Simulation summary

Formula & Space group & Case & Method & Remark & Result \\
\hline
BiSb$_3$SeTe$_5$ & Cm, monoclinic & atomically thin sheet, 1 ML & HSE06@PBE & - & calculated minimum vertical band gap 1.260 eV \\
Ag$_2$CrBr$_6$ & R-3, rhombohedral & atomically thin sheet, 1 ML & optB88-vdW & doubtful & work function 6.34 eV \\
Nb2MoVS8 & Pmm2 & neutral S vacancy (next to 1 Mo and 2 Nb), 24-atom cell, from the pure elements & rVV10 & - & defect formation energy 2.94 eV \\
Nb$_6$Ni$_7$ μ phase & - & (10-11) face, 8.2 Å slab & DFT (PBEsol) & - & specific surface energy 2.83 J m-2 \\
Sc$_5$SnBi$_4$ & I4/m, tetragonal & - & PET-MAD-S 1.6 (machine-learned potential) & - & formation energy per atom -0.78 eV atom⁻¹ \\
UAuSn & P6$_3$/mmc, hexagonal & (11-20) face, 7.5 Å slab & DFT (r2SCAN) & - & work function 3.94 eV \\
BaTlSb & P6$_3$mc, hexagonal & (10-10) face, 16.7 Å slab & rMS-RPBEl & doubtful: it includes the strain energy of another functional's geometry & specific surface energy 0.53 J m-2 \\
Nb2NiSi2 & C2/m & - & DFT (PBEsol) & - & density of states within about 0.4 eV of the Fermi energy 0.349 states/eV per atom; VRH shear modulus G 134.1 GPa; E$_{Hill}$ 333.2 GPa; Voigt-Reuss-Hill Poisson ratio ν$_{VRH}$ 0.242; longitudinal sound velocity v$_l$ (polycrystalline) 7.428 km s⁻¹; v$_t$ (polycrystal) 4.331 km s⁻¹ \\
Pd$_7$Au & Fm-3m, cubic & Co$_{Pd}$ (next to 2 Au and 10 Pd), 14.3% Co-doped & PBEsol+DMFT & - & highest long-lived on-site d-electron moment in the paramagnetic (PM) phase 1.940 μ_B; max. d-shell μ$_{inst}$ 2.015 μ_B \\
Cs$_2$VF$_6$ & Fm-3m, cubic & Cr$_{V}$, site fraction 1/4 & DFT (r2SCAN) & - & a-axis lattice constant 8.995 Å; average bond length at the dopant site (6 nearest neighbors) 1.876 Å; relative variation of the volume per atom 0.538 % \\
Ti$_2$PtNi$_2$ & P4/mbm, tetragonal & (1 0 0) face, 13.4 Å slab & HISS & - & calculated band gap E$_g$ 0.00 eV \\
CaAg$_6$Ga$_4$ & P-6m2, hexagonal & Zn$_{Ga}$ (10-fold site), 25% Zn-doped & DFT (LDA) & - & density of states within about 0.4 eV of the Fermi energy 0.348 states/eV per atom \\
NaAgIn2Te4 & I-42m & Sn substituting for In, 1 in 10 & BEEF-vdW & doubtful: the k-mesh, or the interpolation on it, may be too coarse & net spin magnetic moment per cell 0.248 μ_B; highest spin moment of any atom 0.035 μ_B \\
CaYS2 & P4/mmm & (110) surface, 5.5 Å film & hybrid DFT (HSE06) & doubtful: it includes the strain energy of another functional's geometry & specific surface energy 0.56 J m-2 \\
SnAg2BeS4 & I-4, No. 82 & In-for-Sn substitution (In_Sn), 1 in every 4 substituted & DFT (PBEsol) & - & substitution energy E$_{sub}$ 0.26 eV \\
Hf2CuGa & Fm-3m & - & PET-OMat-S (machine-learned potential) & - & formation energy per atom -0.27 eV atom⁻¹ \\
Ga3Al2As2Sb3 & I-4m2 & (100) surface, 8.4 Å film & DFT (PBEsol) & doubtful: the cells may differ in a second way, such as a distortion that only some of them made, so their differences needn't come from the stated change & valence band maximum below the vacuum level 4.71 eV \\
IrSF & P3m1, trigonal & atomically thin sheet, layer count 4 & r²SCAN+D3(BJ) & doubtful & electron affinity χ 3.86 eV \\
ScGeNbO$_6$ & P4$_2$nm, tetragonal & V$_{Ge}$ (q = 0), 36-atom supercell & DFT (r2SCAN) & - & average nearest-neighbor outward relaxation at the defect site 0.188 Å; largest displacement of a host atom 0.635 Å \\
Mn$_2$Te$_3$ & P6$_3$/mcm, hexagonal & (10-11) face, 4.0 Å slab & DFT (LDA) & - & density of states within about 0.2 eV of the Fermi energy 0.630 states/eV per atom; spin polarization P close to the Fermi level 14.92 %; highest spin moment of any atom 3.123 μ_B \\
PdTe (palladium monotelluride) & - & film, in (11-20) orientation,, about 10 Å thick, with iron in place of the outermost palladium & DFT (LDA) & doubtful & spin polarization P close to the Fermi level -29.67 % \\
Zr$_2$TiN & Immm, orthorhombic & (0 1 0) face, 4.1 Å slab & hybrid DFT (HSE06) & - & work function 3.09 eV \\
Mn$_2$CoNi & I-4m2, tetragonal & (1 0 0) face, 5.2 Å slab & PBEsol+DMFT & - & highest long-lived on-site d-electron moment in the paramagnetic (PM) phase 3.596 μ_B; max. d-shell μ$_{inst}$ 3.736 μ_B \\
SrCaMo2O8 & I-4m2 & - & hybrid DFT (HSE06) & - & calculated largest spacing between adjacent energy levels near the Fermi level 5.504 eV; calculated highest occupied to lowest unoccupied eigenvalue gap 5.504 eV \\
TiTaO$_4$ & P2/c, monoclinic & - & DFT (PBEsol) & - & magnetization M 0.16 μB/atom \\
WTi$_2$SiC$_4$ & P3m1, trigonal & (11-20) face, 4.8 Å slab & DFT (LDA) & - & electron affinity χ 3.88 eV \\
Ca4BiTe2Br & Cccm & - & DFT (PBEsol) & - & calculated band gap E$_g$ 0.28 eV \\
Ti$_3$InN$_2$ & P6$_3$/mmc, hexagonal & H$_{i}$ (q = 0), 48-atom supercell, elemental reference states & r²SCAN+D3(BJ)+SOC & - & defect formation energy 0.44 eV \\
FeCoPd$_4$ & P4/mmm, tetragonal & (1 0 1) face, 10.5 Å slab & GAM & - & magnetization M 1.09 μB/atom \\
Ti2AlC MAX phase & P63/mmc & - & HSEsol & - & density of states within about 0.4 eV of the Fermi energy 0.264 states/eV per atom \\
Ti4TaRu & C2/m & Hf substituting for Ti (next to 1 Ru), 1 in 24 & PET-MAD-S 1.6 (machine-learned potential) & - & substitution energy E$_{sub}$ 0.37 eV \\
Nb$_2$VCN$_2$ & P3m1, trigonal & F$_{C}$ (6-fold site), site fraction 1/8 & GAM & - & density of states within about 0.4 eV of the Fermi energy 0.431 states/eV per atom \\